Calculated properties

Task: estimate the MACE-MPA-0+D3(BJ) (machine-learned potential) result for Cd4Zn3HgSe4Te4 (No. 8).
Answer: cell volume per atom 29.6 Å³ per atom

Task: estimate the GGA-PBEsol result for Y2Au2Bi (No. 127).
Answer: cell volume per atom 23.8 Å³ per atom